{"compound": "bare Co(0001)", "system": "surface Co atom (bonded to 9 Co, and to 2 F of the adsorbate; 0.1 Å above the adsorbate-free surface's top heavy atom) beside reacted XeF2 (split into Xe (with no bond to the surface) and 2 × F (on Co)), coverage 1.19 per nm²", "method": "RPBE ΔSCF on r²SCAN+rVV10 geometries", "remark": "its lab check passed, but had no case like this; its calibration, in a metal, may not carry over; other products may be lower; about the mean of a spin-split line", "Co 2p3/2 core-level binding energy relative to EF (calibrated against one experimental peak) [eV]": 778.10}
{"compound": "(111)-oriented CoSi2 with a bare surface ending in the atomic planes Si, Co, Si", "system": "surface Co atom (bonded to 7 Si, and to Al of the adsorbate; 0.6 Å below the adsorbate-free surface's top heavy atom) beside intact adsorbed AlCl3, θ = 0.91 nm⁻²", "method": "RPBE ΔSCF on r²SCAN+rVV10 geometries", "remark": "its lab check passed, but had no case like this; its calibration, in a metal, may not carry over", "Co 2p3/2 core-level binding energy relative to EF (calibrated against one experimental peak) [eV]": 778.77}